DFT results

Compound	Space group	System	Theory	Frequency below which heat is carried (50%) [cm-1]	Frequency below which heat is carried (90%) [cm-1]
ordered Ga0.25Al0.75P	P-43m	at 300 K	DFT-r2SCAN	78	191
ordered Ba0.5Sr0.5As	P-62m	at 300 K	r²SCAN+rVV10	39	101
Sm2O2Te	I4/mmm	at 300 K	DFT-r2SCAN	76	399
Lu2O4	C2/m	at 600 K	DFT-r2SCAN	75	159
D022 Pd3Nb	I4/mmm	at 600 K	DFT-r2SCAN	104	162
melilite-type Be2Sm2GeO7	-	at 300 K	DFT-r2SCAN	52	129
Co2Ca4BaN4	P4/ncc	at 600 K	DFT-r2SCAN	50	156
Ga3AlO6	R-3	at 600 K	DFT-r2SCAN	94	208
MnY3O6	Cmc21	at 300 K	r²SCAN+U	56	211
BiCa2	I4/mmm	at 300 K	r²SCAN+rVV10	36	171
ScSbSe3	R3m	at 600 K	r²SCAN+rVV10	37	96
MnFeTi(PO4)3	R3c	at 300 K	r²SCAN+U	58	175
AlTa2C MAX phase	P63/mmc	at 300 K	DFT-r2SCAN	110	170
Ca2MnWO6	P21/c	at 300 K	r²SCAN+U	68	204
Li5NBr2	Immm	at 300 K	DFT-r2SCAN	45	288
TaGaBa4O8	Cmmm	at 300 K	DFT-r2SCAN	52	251